r2SCAN+rVV10 gives Cs3Hg4 (space group C2/m) a B0 of 8 GPa.
r²SCAN gives PrAg2Al3 (11-21) (space group P6/mmm) a surface formation energy of 1.18 J m⁻².
r²SCAN gives Zr7Co3 (space group P63mc) a mean atomic volume of 19.2 A^3/atom.
LDA+U predicts that K2V3O8 (space group P4bm) has a turn angle per unit length of the magnetic spiral by the generalized Bloch theorem (GBT) of 0 ° per nm.
r²SCAN predicts that VZn2Al (space group P4/mmm) has a rigidity modulus of 87 GPa and a tensile modulus of 203 GPa.
the study of adsorption in HSE06 (starting from r2SCAN's structures) predicts that Ca2Pd2Pt2P3 (114) (space group I-4m2) has an OH adsorption energy (HSE06) of -0.29 eV, an Ead of O using HSE06 of 0.00 eV and an atomic oxygen adsorption energy minus OH adsorption energy with the HSE06 hybrid functional of 0.30 eV.
HSE06 gives La2Hf2O7 (space group Cmc21) a calculated band-gap energy of 5.71 eV. Measurements on La2Hf2O7 (pyrochlore, Fd-3m) find an optical gap of 5.55 eV (film, indirect, annealed at 950 C, transmittance Tauc plot).
r2SCAN, from the Fermi surface gives CaAl3 (space group P63/mmc) an average unscreened plasma frequency of 4.21 eV.
r²SCAN predicts that LiMg24Ni7O32 (001) (space group P4/mmm) (remark: may be polar) has a surface formation energy of 1.14 J m⁻².
r2SCAN+rVV10 gives Gd3GaO (space group Pm-3m) a net magnetization of 0.00 μ_B/atom.
r²SCAN predicts that Pd13Zn3 (space group Amm2) has a net magnetization of 0.00 μ_B/atom.
r²SCAN predicts that a neutral vacancy on the Mg sublattice (V_Mg) in B4 MgSe (Mg-rich) has a formation energy of 5.75 eV.
HSEsol gives FeAl15Sn8O32 (space group P1) (remark: the magnetic order is undecided) a net magnetization of 0.09 μ_B/atom.
r²SCAN gives LiSrAs (space group Pnma) a formation energy of -1.21 eV atom⁻¹.
r2SCAN+rVV10 predicts that LaNi2In2 (space group I4/mmm) has a mean atomic volume of 20.0 A^3/atom.
G0W0 from r2SCAN predicts that BaPr2PdO5 (space group P4/mbm) (remark: 4f levels left out) has a smallest vertical quasi-particle gap at the G₀W₀ level with an r²SCAN reference of 4.24 eV and a r2SCAN-based G0W0 direct–fundamental gap difference of 0.02 eV.